DFT results

Formula & Symmetry & Case & Functional & Remark & Result \\
\hline
PdNi2Fe2As4 & No. 31 & - & r2SCAN+rVV10 & - & magnetic moment per atom 0.0 μ_B/atom \\
ScFe2SbS5 & No. 2 & - & r2SCAN+rVV10 & - & volumetric mass density 3.81 g/cc; decomposition energy ΔE_d (compound minus competing phases) 38 meV atom⁻¹; cohesive energy (E_coh) 4.50 eV per atom; electronic density of states at the Fermi level N(E_F) 0.16 per eV per atom \\
WTi2Al3La4Sr2O18 & No. 2 & - & hybrid DFT (HSE06) & - & magnetic moment per atom 0.0 μ_B/atom \\
CdBaPF & No. 129 & - & DFT (r2SCAN) & - & calculated energy gap 1.5 eV \\
MnLaBaF7 & No. 14 & - & hybrid DFT (HSE06) & the magnetic order is undecided & magnetic moment per atom 0.5 μ_B/atom \\
NiCr3O6 & Ia-3 & - & r2SCAN+U & - & average volume per atom 10 A^3/atom \\
V2YNaO6 & No. 26 & - & DFT (r2SCAN) & - & calculated energy gap 0.0 eV \\
Li19Sc4RhGe8 & F-43m & no spin & DFT (r2SCAN) & - & K_0 50 GPa \\
Al3ZnO5 & No. 11 & without spin polarization & DFT (r2SCAN) & - & volumetric mass density 3.82 g/cc; cohesive energy (E_coh) 5.83 eV per atom; electronic density of states at the Fermi level N(E_F) 0.025 per eV per atom \\
Os7Ho4Si6 & No. 229 & - & DFT (r2SCAN) & - & volumetric mass density 13.01 g/cc; electronic density of states at the Fermi level N(E_F) 0.80 per eV per atom \\
WTi2CoN5 & No. 8 & - & DFT (r2SCAN) & - & average volume per atom 10 A^3/atom \\
Mg3SbN & No. 194 & - & diffusion Monte Carlo on cohesion (with LDA's fixed nodes) & - & DMC cohesive energy 3.15 eV per atom \\